{"compound": "TaCo2Te3", "space_group": "P21/m", "method": "SOGGA", "total magnetic moment per atom [μB per atom]": 0.34}